Computed values

When MnFeIn4O8 (#216) is calculated with r²SCAN+U (remark: the magnetic order is undecided), the net magnetic moment μ is 0.07 Bohr magnetons per atom.
We ran HSE06 on KYS2 (#160) and found that its net magnetic moment μ is 0.00 Bohr magnetons per atom.
When MnFeAs (Pnma) is calculated with r2SCAN (remark: the magnetic order is undecided), the net magnetic moment μ is 1.33 Bohr magnetons per atom.
When iron triantimonide (#167) is calculated with PBE, the net magnetic moment μ is 0.26 Bohr magnetons per atom.
We ran r2SCAN on NaTlO2 (#166) and found that its net magnetic moment μ is 0.00 Bohr magnetons per atom.
When TlGeCl3 (#160) is calculated with r2SCAN, the net magnetic moment μ is 0.00 Bohr magnetons per atom.
We ran PBE on UPt4In (#216) and found that its net magnetic moment μ is 0.00 Bohr magnetons per atom.
When cubic perovskite potassium trifluoromanganate is calculated with HSE06, the net magnetic moment μ is 0.00 Bohr magnetons per atom.
We ran r2SCAN on Co8Ni3Cu3 (#123) (remark: the magnetic order is undecided) and found that its net magnetic moment μ is 0.00 Bohr magnetons per atom.
When Na6Mn5Se8 (C2) is calculated with r2SCAN (remark: the magnetic order is undecided), the net magnetic moment μ is 0.26 Bohr magnetons per atom.
We ran r²SCAN+rVV10 on Ga2SnSi2Te3 (#160) and found that its net magnetic moment μ is 0.00 Bohr magnetons per atom.
We ran PBE on Au3Zn4 (I-43d) and found that its net magnetic moment μ is 0.00 Bohr magnetons per atom.
When AlPS (#198) is calculated with PBE, the net magnetic moment μ is 0.00 Bohr magnetons per atom.
We ran r²SCAN+rVV10 on Cs4TlBr5 (R-3m) and found that its net magnetic moment μ is 0.00 Bohr magnetons per atom.
We ran HSE06 on CsLiCdS2 (#119) and found that its net magnetic moment μ is 0.00 Bohr magnetons per atom.
When Cs2K4SbP (#123) is calculated with r²SCAN+rVV10, the net magnetic moment μ is 0.00 Bohr magnetons per atom.